| Formula | Symmetry | Case | Theory | Remark | Result |
|---|---|---|---|---|---|
| Ba2LaPaO6 | Fm-3m | - | MACE-MPA-0 (machine-learned potential) | - | elastic constant C11 204.9 GPa; elastic constant C12 66.40 GPa; elastic constant C44 -6.11 GPa |
| TiMoCSi | R3m | - | PET-OMat-S (machine-learned potential) | - | elastic constant C11 240.9 GPa; elastic constant C12 121.7 GPa; elastic constant C13 150.2 GPa; elastic constant C33 259.1 GPa; elastic constant C44 -4.53 GPa |
| ClNNa2 | #187 | - | PET-MAD-S 1.6 (machine-learned potential) | - | elastic constant C11 25.04 GPa; elastic constant C12 37.12 GPa; elastic constant C13 4.47 GPa; elastic constant C33 58.88 GPa; elastic constant C44 9.84 GPa |
| La2O3 (lanthanum oxide) | #115 | with the lattice vectors of Gd2O3 | DFT (PBEsol) | - | elastic constant C11 245.8 GPa; elastic constant C12 130.3 GPa; elastic constant C13 118.2 GPa; elastic constant C33 224.5 GPa; elastic constant C44 -8.66 GPa |
| In2O | Pn-3m | - | PET-OMAD-S (machine-learned potential) | - | elastic constant C11 75.56 GPa; elastic constant C12 48.73 GPa; elastic constant C44 -27.33 GPa |
| HgPbSTe | #160 | - | MACE-MPA-0 (machine-learned potential) | - | elastic constant C11 31.81 GPa; elastic constant C12 23.74 GPa; elastic constant C13 16.67 GPa; elastic constant C33 40.87 GPa; elastic constant C44 -17.43 GPa |
| Pb3Sn | #225 | - | PET-OMat-S (machine-learned potential) | - | elastic constant C11 41.37 GPa; elastic constant C12 48.25 GPa; elastic constant C44 19.53 GPa |
| Li4OS | #215 | - | MACE-MPA-0 (machine-learned potential) | doubtful: the cell is unstable against strain in DFT | elastic constant C11 39.85 GPa; elastic constant C12 40.40 GPa; elastic constant C44 -10.29 GPa |
| PbS4SeZn4 | #160 | - | MACE-MPA-0 (machine-learned potential) | - | elastic constant C11 85.23 GPa; elastic constant C12 38.85 GPa; elastic constant C13 28.27 GPa; elastic constant C33 99.49 GPa; elastic constant C44 -31.20 GPa |
| TiNF (titanium nitride fluoride) | #216 | - | vdW-DF-C09 | doubtful: the cell is unstable against strain in DFT | elastic constant C11 518.2 GPa; elastic constant C12 103.5 GPa; elastic constant C44 -32.77 GPa |
| InAuSe | P4/mmm | - | SevenNet-l3i5 (machine-learned potential) | - | elastic constant C11 78.33 GPa; elastic constant C12 58.30 GPa; elastic constant C13 6.27 GPa; elastic constant C33 58.10 GPa; elastic constant C44 -3.62 GPa |
| AgAuCuSn | #216 | - | MACE-MPA-0 (machine-learned potential) | - | elastic constant C11 78.29 GPa; elastic constant C12 94.33 GPa; elastic constant C44 16.55 GPa |